Calculated properties

Compound & System & Theory & Remark & ⁶⁹Ga Fermi-contact hyperfine constant [MHz] & Principal value of A(⁶⁹Ga) with the smallest magnitude [MHz] & ⁶⁹Ga hyperfine coupling A_yy (intermediate-magnitude principal value) [MHz] & ⁶⁹Ga HFC tensor principal value of greatest magnitude [MHz] \\
\hline
InGaZnO4 quenched into the amorphous state at 270 K ps⁻¹ & Ga atom (neighbours O at 1.87, 1.90 and 1.91 Å; nearest metal Zn at 2.81 Å; 1.32 Å from the defect) with the most spin in its sphere at an O vacancy (charge +1; the missing O was bonded to 2 In and 1 Ga; nearest metals Ga at 1.3 Å, In at 2.3 Å, In at 3.0 Å, Zn at 3.1 Å and Zn at 3.6 Å) & LAK on r2SCAN geometries & not checked against measurements; a learned potential made the glass; it may ionize in a larger cell; the isotropic part lacks core polarization; this form is never the stable one in HSE06 & 3119 & 3046 & 3050 & 3261 \\
am-Ga2O3 & Ga atom (neighbours O at 1.82, 1.86, 1.92, 1.99 and 2.21 Å; nearest metal Ga at 3.09 Å; 4.5 Å from the defect) at an O vacancy (charge +1; the missing O was bonded to 3 Ga; nearest metals Ga at 1.8 Å, Ga at 1.8 Å, Ga at 2.8 Å, Ga at 3.1 Å and Ga at 3.6 Å) & r2SCAN & not checked against measurements; a learned potential made the glass; this method's Ga and In couplings were 30 to 70% too small in two measured radicals; the isotropic part lacks core polarization; this form is never the stable one in HSE06 & 81.2 & 78.5 & 78.8 & 86.2 \\